Calculated properties

DFT-r2SCAN predicts that Ba3La4O9 (R3, #146) has a crystallographic density D_x of 5.83 g/cc, an energy above the lowest-energy combination of other phases of 55 meV/atom and an E_coh of 6.26 eV per atom.